DFT results

* SrTiO3 in the perovskite structure with 2 Bi and 2 Sc substituting for Sr and Ti, respectively, per 8 f.u., one quasi-random cell, stress-free, space group Cc, pseudocubic axes a ≤ b ≤ c: DFT (LDA) (remark: the same calculation in PBEsol on the r2SCAN+rVV10 structure missed its lab check) high-frequency dielectric constant along a 6.00, high-frequency dielectric constant along b 5.86, optical-frequency dielectric constant for E ∥ c 5.86
* bare Al(111) surface, reaction W(CO)6 → W(CO)5* + CO* (dissociative adsorption), 1.10 nm² cell: rev-vdW-DF2//r2SCAN+rVV10 (remark: r2SCAN+rVV10 missed its lab check on barriers) forward reaction barrier from the adsorbed state 0.21 eV, apparent activation energy (TS relative to the separated reactants) -0.13 eV, activation energy of the reverse reaction 0.05 eV, energetic span of the reaction path (largest rise from any state to a later one) 0.21 eV
* protonolysis reaction RuH2(PF3)4(g) + HCl(g) → RuHCl(PF3)4(g) + H2(g): ωB97X-D3(BJ) (ωB97X-V for some structures) singlet TS entropy relative to isolated reactants (T = 298 K, p = 1 bar) -134.5 J/(mol K), ΔE_ZPE (singlet TS minus separated reactants) 6.3 kJ/mol
* GeTe (space group R3m, rhombohedral), polar rhombohedral structure, in shear on (11-20) along [-1101], other stresses relaxed: RPBE shear component of the Cauchy stress at an imposed shear strain of 1.4% 0.33 GPa, shear component of the Cauchy stress at an imposed shear strain of 3.5% 0.79 GPa, shear component of the Cauchy stress at an imposed shear strain of 5.2% 1.08 GPa, shear component of the Cauchy stress at an imposed shear strain of 6.1% 1.18 GPa
* bond-breaking step that turns adsorbed SiH3OCH(CH3)2 into adsorbed SiH2OCH(CH3)2 plus hydrogen adatom on Si/Ti-terminated Ti5Si3(0001): harmonic transition-state theory on optB88-vdW//rev-vdW-DF2 (remark: the same calculation in rev-vdW-DF2 missed its lab check on barriers; the program warned about an electronic state; the saddle has no imaginary mode on a rigid slab; the barrier may be too low, as DFT didn't follow the whole path; it probably has a faster way to split; the saddle is mainly another motion than the bond's breaking) log10 k_fwd (s⁻¹) at 200 °C 9.3, log10 k_fwd (s⁻¹) at 300 °C 9.9, log10 k_fwd (s⁻¹) at 400 °C 10.4, log10 k_b (s⁻¹ per site, unit coverages) at 300 °C 0.8
* one H atom on free-standing monolayer H-phase WS2 with the closest cross-face pair of S vacancies, where it lands: r2SCAN+rVV10 out-of-plane distance from the sheet's midplane 1.01 Å, Bader net charge Q_H -0.44 e, site-projected magnetic moment of H inside its PAW sphere 0.00 μ_B, d_min(guest H–sheet W) 1.93 Å, largest shift in position of a sheet atom 0.11 Å, total spin moment M_s 1 μ_B
* hafnon (HfSiO4), Si-Y pair (Si_Hf–Y_Hf), charge -2, spin 1/2, about C1 symmetry, nucleus: O with 2 Si at 1.65 to 1.74 Å and 1 Y at 2.32 Å, 1.74 Å from the atom with the most spin: DFT-HSE06 ¹⁷O A-tensor eigenvalue of smallest magnitude -21.5 MHz, ¹⁷O HFC principal value A_ii (second largest in magnitude) -21.7 MHz, oxygen-17 hyperfine interaction tensor eigenvalue farthest from zero -44.4 MHz, core-polarization contribution to the ¹⁷O isotropic hyperfine coupling constant 5.46 MHz
* CH3OH(a) → CH3(a) + OH(a) on fluorine-precovered rhodium (111) at 11.9 F nm⁻², 1.01 nm² cell: harmonic transition-state theory on r2SCAN+rVV10//rev-vdW-DF2 (remark: the same calculation in rev-vdW-DF2 missed its lab check on clean surfaces' barriers; the slab's lower magnetic state isn't used) log10 k_fwd (s⁻¹) at 200 °C -18.6, log10 k_fwd (s⁻¹) at 300 °C -13.0, log10 k_fwd (s⁻¹) at 400 °C -9.0, log10 k_b (s⁻¹ per site, unit coverages) at 300 °C -2.9, log10(s_r) at 300 °C, with s_r the reactive sticking coefficient without blocking by the layer -16.5
* amorphous-phase Ga2O3, Ga atom (bonded to 5 O; 2.88 Å from the defect) at interstitial H (charge -1; as H on metal; nearest metals Ga at 1.6 Å, Ga at 1.9 Å, Ga at 2.9 Å, Ga at 3.0 Å and Ga at 3.4 Å): DFT-r2SCAN (remark: such values missed their lab check; a learned potential made the glass; usually not the lowest form at this charge; includes a lasting rearrangement of the glass) ⁷¹Ga quadrupole coupling constant (C_Q) -10.0 MHz, asymmetry parameter of the nuclear quadrupole interaction 0.84
* adsorbate-free β-Si3N4(0001), C atom (in C12H9Co2O6; bonded to 2 C and 2 Co) of reacted dicobalt hexacarbonyl tert-butylacetylene (split into C12H9Co2O6 (on N and Si) and H (on N)), coverage 0.67 per nm²: r2SCAN ΔSCF on r2SCAN+rVV10 geometries (remark: its lab check passed, but had no case like this; the surface is metastable, as it has a lower form; other products may be lower) C 1s BE (vs. E_vac of the adsorbate-free surface, one-point calibration to experiment) 289.47 eV
* additional indium atom in the amorphous Zr2Al2O7 matrix, mean over cells' lowest sites: HSE06 on r2SCAN geometries (remark: not checked against measurements; a learned potential made the glass; charge or spin leaves the guest in some cells) (0/+) level relative to the valence band maximum 4.42 eV
* amorphous In-Ga-Zn oxide (In:Ga:Zn = 1:3:6), Zn atom (neighbours O at 2.01, 2.02 and 2.06 Å; H at 1.69 Å; nearest metal Zn at 2.88 Å; 1.69 Å from the defect) at an O vacancy holding one H (charge +1; as H on metal; the missing O was bonded to 1 Ga and 3 Zn; nearest metals Zn at 1.8 Å, Zn at 1.8 Å, Zn at 2.7 Å, Zn at 2.9 Å and Ga at 2.9 Å): DFT-r2SCAN (remark: not checked against measurements; a learned potential made the glass; includes a lasting rearrangement of the glass; without the cell's charged background, about 0.2 eV higher per unit of positive charge; with the core hole its sign may differ) initial-state contribution to the Zn 1s binding energy shift from the average over Zn atoms in the defect-free film 0.65 eV, Zn 1s binding energy shift in the initial-state approximation, relative to the same atom without the defect 0.54 eV
* alpha-quartz SiO2 (space group P3221, trigonal), substitutional Hg on the Si site (Hg_Si), charge -1, spin 1/2, about C2 symmetry, nucleus: Si with 4 O at 1.60 to 1.62 Å, 6.23 Å from the atom with the most spin, mean of 2 alike: DFT-HSE06 (remark: the isotropic part lacks core polarization) smallest-magnitude principal value of the ²⁹Si hyperfine tensor -1.33 MHz, ²⁹Si principal hyperfine coupling constant (intermediate in magnitude) -1.37 MHz, ²⁹Si HF tensor principal value A_ii (largest in magnitude) -2.21 MHz
* product complex for the gas-phase ligand-exchange reaction PtF6 + Al(CH3)2Cl → PtClF5 + Al(CH3)2F, triplet: PW6B95-D3(BJ)//ωB97X-D3(BJ) (remark: not checked against measurements; strong spin-orbit coupling is left out) ΔH_298 with respect to the isolated reactants -448.4 kJ/mol
* tetragonal (P42/nmc) Hf0.5Zr0.5O2 with Sc on 9.38% of the cation sites and P on 9.38% of the cation sites, stress-free, one quasi-random Hf13Zr13Sc3P3O64 cell: DFT-r2SCAN (remark: not checked against measurements; the tetragonal cell is distorted, and is tetragonal only on average) pseudocubic lattice parameter, shortest axis 5.037 Å, intermediate pseudocubic lattice parameter 5.124 Å, length of the longest pseudocubic cell edge 5.189 Å
* hydroxylated monoclinic HfO2(-111), with 2.3 terminal OH and 2.3 bridging OH per nm², band of the Hf-Cl stretch of Cl bonded to Hf (mixed with the skeletal bend at Hf bonded to two Cl and three O; 2 modes per cell) at the reacting site before the step (O)2HfCl2* + H2O → (O)2HfCl(OH)* + HCl (earlier: HfCl4 binds at O-H and loses Cl as HCl, then the grafted group loses Cl as HCl to another O-H), 1.3 nm² cell: DFT-PBEsol (remark: not checked against measurements; less sure, as it couples to atoms that were held) infrared intensity I_⊥ (per cell, field perpendicular to the surface plane) 38 km/mol
* lanthanum- and potassium-codoped perovskite SrHfO3, 1 La and 1 K for Sr per 8 formula units, lowest arrangement found, stress-free, space group Pm, pseudocubic axes a ≤ b ≤ c: PBEsol on r2SCAN+rVV10 geometries (remark: this method missed its lab check) high-frequency dielectric constant along a 4.46, high-frequency dielectric constant along b 4.48, optical-frequency dielectric constant for E ∥ c 4.49
* ordered Hf0.5Zr0.5O2 (space group Pc, monoclinic), F-Sc pair (F_O–Sc_Hf), polar orthorhombic phase, Hf and Zr in alternate (001) planes, charge +1, spin 1/2, on the O site with 2 Hf and 1 Zr at a mean 2.11 Å, about C1 symmetry, nucleus: O with 2 Zr at 2.06 to 2.15 Å and 1 Hf at 2.13 Å, 2.68 Å from the atom with the most spin: DFT-HSE06 (remark: a lower, rearranged state exists) ¹⁷O A-tensor eigenvalue of smallest magnitude 0.97 MHz, ¹⁷O HFC principal value A_ii (second largest in magnitude) 1.18 MHz, oxygen-17 hyperfine interaction tensor eigenvalue farthest from zero -18.6 MHz, core-polarization contribution to the ¹⁷O isotropic hyperfine coupling constant 5.33 MHz
* GaInO4Zn (space group R3m, No. 160), B incorporated on the Zn sublattice, ordered model, q = +1, n_def = 1×10²⁰ cm⁻³, without phonon-carrier scattering: HSE06 (partly with r2SCAN force constants) + T-matrix and Boltzmann transport (remark: the same calculation in r2SCAN missed its lab check on dopants that give free carriers; the defect's scattering is probably a little low; the real, disordered material conducts heat much less well) average inverse relaxation time for phonon-defect scattering at 0.5 THz (force-constant change ΔK only) 0.037 ns⁻¹, average inverse relaxation time for phonon-defect scattering at 1 THz (force-constant change ΔK only) 0.96 ns⁻¹
* wet-etch reaction in which aqueous OH⁻ breaks the Ge-Ge bond of germanium modeled as a Ge(GeH3)(OH)2-GeH3 cluster, 4 further explicit waters, etchant at 1 mol/L, associative path: ωB97M-V/SMD//B3LYP-D4 (remark: this method missed its lab check; ωB97M-V's barriers for Ge and SiGe are far above those from measured etch rates) gas-phase electronic contribution to the activation free energy at 25 °C -82.1 kJ/mol, continuum solvation correction ΔΔG_solv to the free-energy barrier at 25 °C 92.9 kJ/mol, ΔZPE‡ at 25 °C 0.2 kJ/mol, thermal enthalpy term ΔH‡_therm of the Gibbs energy of activation at 25 °C -1.9 kJ/mol, −TΔS contribution to ΔG‡ at 25 °C 59.3 kJ/mol
* tetragonal P42/nmc HfO2 co-doped with Y on 3.12% of cation sites and F on 1.56% of anion sites, stress-free, one quasi-random Hf31YO63F cell: DFT-PBEsol (remark: not checked against measurements) average high-frequency dielectric constant ε_∞ 5.12
* clean wurtzite ZnO(10-10), Cl atom (bonded to 2 Zn of the surface) of reacted HCl (split into Cl (on Zn) and H (on O)), coverage 0.75 per nm²: PBEsol ΔSCF on r2SCAN+rVV10 geometries (remark: not checked against measurements; other products may be lower) Cl 2p3/2 binding energy minus that of Cl bonded to H in gaseous HCl -3.60 eV
* CH3CH2OH* → CH2CH2OH* + H* on Mo(110) precovered with 8.9 Cl/nm², 1.12 nm² cell: harmonic transition-state theory on optB88-vdW//rev-vdW-DF2 (remark: the same calculation in rev-vdW-DF2 missed its lab check on clean surfaces' barriers; the layer rearranges into a higher form than its reference, and a lower one may exist) log10 k_fwd (s⁻¹) at 200 °C -7.7, log10 k_fwd (s⁻¹) at 300 °C -4.5, log10 k_fwd (s⁻¹) at 400 °C -2.1, log10 k_b (s⁻¹ per site, unit coverages) at 300 °C 7.7, log10(s_r) at 300 °C, with s_r the reactive sticking coefficient without blocking by the layer -17.1
* In interstitial near the interface of noncrystalline SiO2 on noncrystalline InGaZnO4 (model 2), 5.1 Å into the amorphous InGaZnO4 from interface 1, bonded to 5 O at charge +3, Fermi level at the VBM of amorphous InGaZnO4, against tetragonal In: DFT-r2SCAN (remark: one site in one model; includes a wider rearrangement of the stack; the defect moves or rebonds away from this site; not converged with the cell's size; an unsure charge correction; not checked against measurements) defect formation energy in charge state +3 -4.80 eV
* the product complex of the gas-phase silylation Ni(Me-amd)2 + Si2H6 → Ni(Me-amd)(SiH3) + SiH3N(C(CH3)(NCH3))(CH3), singlet; Me-amd: N,N'-dimethylacetamidinate: ωB97X-D3(BJ) Si-N bond distance (bond that forms during the reaction) 1.77 Å, MBO(Si–N) for the bond formed during the reaction 0.95
* Si on Hf's site in a stack of amorphous HfO2 between TiN(001) electrodes, 3.1 Å from the electrode's outer plane at interface 1, in the amorphous HfO2, at a site bonded to 1 N + 5 O, 8.6×10¹³ per cm²: DFT-r2SCAN (remark: one site in one model; the defect moves or rebonds away from this site; includes a wider rearrangement of the stack; only its sign was checked against measurements) change in n-type Schottky barrier height, ΔSBH_n (positive with rising EWF) -0.10 eV
* clean GaAs(110) surface, etch step *Ga + *AsH2 + HBr(g) → *Ga-Br + AsH3(g) (HBr turning AsH2 into AsH3; once the site has reacted with 2 HBr), 1.35 nm² cell: r2SCAN+rVV10 (remark: not checked against measurements; the barrier may be largely the molecule's release from another site) ΔE‡ relative to the adsorbed reactants 0.44 eV, E(TS) − E(separated reactants) -0.24 eV, ΔE‡_rev (adsorbed products → TS) 0.95 eV
* luzonite Ga0.75Al0.25As (space group P-43m, cubic), substitutional Sr on the Al site (Sr_Al), an ordered alloy: DFT-HSE06 (remark: a lower state may be missing; not checked against measurements) ZPL (e⁻ capture at q = 0) 1.23 eV, relaxation energy for electron capture in charge state 0 0.12 eV, average vibrational quantum for electron capture by a centre of charge 0 22 meV, classical barrier for electron capture by multiphonon emission at a center of charge 0 2.53 eV, E_em (radiative e⁻ capture, initial charge 0) 1.11 eV, PL FWHM (300 K, electron capture, initial charge 0) 0.19 eV
* α-In2Se3-type monolayer GaInS3 (S-Ga-S-In-S, bottom to top), the polar form is the one with its fourfold metal below, in the reversed form with its fourfold metal above, on the polar form's lattice: DFT (LDA) (remark: not checked against measurements) total-energy difference E − E(polar) 441.70 meV per 5-atom cell, change in electrostatic potential from the vacuum below to the vacuum above 1.313 V
* wurtzite AlN (space group P63mc, hexagonal), Mg-H pair (Mg_Al–H_i), charge -1, spin 1/2, about Cs symmetry, nucleus: Al with 4 N at 1.84 to 1.91 Å, 3.9 Å from the atom with the most spin, mean of 2 alike: r2SCAN on HSE06 geometries (remark: this charge is never the stable one) quadrupole coupling constant C_Q(²⁷Al) -3.65 MHz, N↑ − N↓ in the atom's Voronoi cell 0.017 electrons
* amorphous In-Zn-O with In:Zn = 5:1, O atom (bonded to 3 In and 1 Zn; 2.47 Å from the defect) at an O vacancy holding one H (charge -1; as H on metal; the missing O was bonded to 3 In; nearest metals In at 1.7 Å, In at 1.9 Å, In at 2.3 Å, Zn at 3.0 Å and In at 3.8 Å): LAK on r2SCAN geometries (remark: such values missed their lab check; a learned potential made the glass; it may ionize in a larger cell; metals trap two of the electrons, and in HSE06 such forms are almost never as stable as charge +1) C_Q(¹⁷O) 2.00 MHz
* alpha-GaN, substitutional Al on the Ga site (Al_Ga), charge 0, C3v symmetry, local vibrational mode: the 2nd highest of 2, in a phonon gap: DFT-r2SCAN (remark: its lab check passed, but had no case like this) harmonic vibrational frequency 390 cm^-1